Simulation summary

With MS0, we obtain for CaLa<sub>2</sub>O<sub>4</sub> in Fd-3m, #227 a ΔE<sub>f</sub> of -3.37 eV per atom.
Calculations on NbRuRhAl in I-4m2 with HSE (remark: without LO-TO splitting) yield a highest phonon wavenumber at q = 0 (without LO–TO splitting) of 316 cm^-1.
Calculations on ordered In<sub>0.8</sub>Al<sub>0.2</sub>As in I-4m2, #119 with MACE-MPA-0+D3(BJ) (machine-learned potential) yield a C<sub>44</sub> of 34.82 GPa, a Voigt-Reuss-Hill Poisson ratio ν<sub>VRH</sub> of 0.335, an empirical Vickers hardness estimate of 3.501 GPa, an isotropic aggregate V<sub>P</sub> of 4.229 km s⁻¹, a speed of sound (shear waves, polycrystal) of 2.107 km s⁻¹ and a Debye temperature derived from elastic moduli of 233.6 K.
Calculations on PtPdSe<sub>4</sub> in P2<sub>1</sub>/c, #14 with TM (remark: doubtful: it includes the strain energy of another functional's geometry) yield a ΔE<sub>f</sub> of -0.22 eV per atom.
Calculations on KCuCl2 in I-42d (-1.5% biaxial strain in the (001) plane) with GGA-PBEsol (remark: without LO-TO splitting) yield a highest phonon wavenumber at q = 0 (without LO–TO splitting) of 278 cm^-1.
With GGA-PBEsol, we obtain for Ca<sub>4</sub>Te<sub>3</sub>O in Pm-3m, #221 a speed of sound (shear waves, polycrystal) of 2.625 km s⁻¹ and a Debye temperature derived from elastic moduli of 285.6 K.
With GGA-PBEsol, we obtain for ordered Ga<sub>0.25</sub>Al<sub>0.75</sub>N in Amm2, #38 (under biaxial strain of -1.5% in the (001) plane) (remark: without LO-TO splitting) a highest phonon wavenumber at q = 0 (without LO–TO splitting) of 729 cm^-1.
Calculations on SrZn<sub>2</sub>MgGa in I4mm, #107 with GGA-PBEsol yield a N(E) within ~0.2 eV of E<sub>F</sub> of 0.487 states/eV per atom, an unscreened plasma energy averaged over polarisation directions of 5.365 eV, an ab-plane unscreened plasma frequency of 5.339 eV, a c-axis Drude plasma frequency of 5.417 eV, a ⟨ρλ⟩ (orientational average) of 12.55 10⁻¹⁶ Ω m² and an in-plane ρλ product of 11.98 10⁻¹⁶ Ω m².
Calculations on Hf2WAl3 in R-3m (+3% uniaxial strain along [0001], other dimensions held) with AM05 yield a N(E) within ~0.2 eV of E<sub>F</sub> of 0.661 states/eV per atom, an energy difference ΔE with respect to the unstrained lattice of 12.83 meV/atom and a uniaxial stress (tension positive) of 7.875 GPa.
Calculations on WMo2S2Se4 in Cm with HSE06+D3(BJ) yield a volume of 18.1 Å3/atom.
Calculations on CdGeBi2 in I-42d with GGA-PBEsol yield a volume of 34.2 Å3/atom.
With r²SCAN, we obtain for VCrNi<sub>8</sub> in P4/m, #83 (under biaxial strain of -2.4% in the (001) plane) a volume of 10.4 Å3/atom.
With PET-MAD-S 1.6 (machine-learned potential), we obtain for YTiSb in P4/nmm, #129 (remark: without LO-TO splitting) a highest phonon wavenumber at q = 0 (without LO–TO splitting) of 236 cm^-1.
Calculations on Nb<sub>5</sub>Ta<sub>2</sub> in R-3m, #166 with PET-OMAD-S (machine-learned potential) yield a ΔE<sub>f</sub> of 0.00 eV per atom.
Calculations on L12 NbZn<sub>3</sub> in Pm-3m, #221 with SCAN yield a N(E) within ~0.2 eV of E<sub>F</sub> of 0.320 states/eV per atom and a Fermi velocity averaged over the Fermi surface of 5.821 10⁵ m/s.
Calculations on AlRhF<sub>6</sub> in R-3, #148 (+1.5% [1-100] uniaxial strain) with GGA-PBEsol (remark: without LO-TO splitting) yield a highest phonon wavenumber at q = 0 (without LO–TO splitting) of 646 cm^-1.
Calculations on Ti3MoSi2 in Fmm2 (+1% uniaxial strain along [010]) with r²SCAN+SOC yield a N(E) within ~0.2 eV of E<sub>F</sub> of 0.738 states/eV per atom, an energy difference ΔE with respect to the unstrained lattice of 1.388 meV/atom and a uniaxial stress (tension positive) of 2.884 GPa.
Calculations on Ga<sub>4</sub>Al<sub>3</sub>PAs<sub>6</sub> in R3m, #160 (+1.5% [0001] uniaxial strain) with HSE yield a lowest zone-centre optic mode frequency (negative when imaginary) of 38.88 cm^-1.
Calculations on ordered AlSiAs<sub>0.25</sub>P<sub>0.75</sub> in Cm, #8 with GGA-PBEsol yield a ΔE<sub>f</sub> of -0.31 eV per atom.
Calculations on VInSbF<sub>6</sub> in P3, #143 with SCAN+rVV10 (remark: doubtful) yield a hole eff. mass (directional harmonic avg.) of 6.734 m_e.
With r²SCAN, we obtain for ordered IrSbSe<sub>0.75</sub>S<sub>0.25</sub> in R3, #146 (fixed Ir<sub>4</sub>Bi<sub>4</sub>Se<sub>3</sub>S cell) a lowest zone-centre optic mode frequency (negative when imaginary) of 97.99 cm^-1.
With HSE, we obtain for RhB in I4/mmm, #139 a N(E) within ~0.4 eV of E<sub>F</sub> of 0.239 states/eV per atom and a highest Γ-point phonon frequency of the simulation cell of 697.3 cm^-1.
Calculations on LuPd<sub>2</sub>Sn in Fm-3m, #225 with GGA-PBEsol (remark: without LO-TO splitting) yield a highest phonon wavenumber at q = 0 (without LO–TO splitting) of 137 cm^-1.
With GW (G0W0@PBEsol), we obtain for W<sub>2</sub>P<sub>3</sub> in P-6m2, #187 a calculated bandgap energy of 0.00 eV.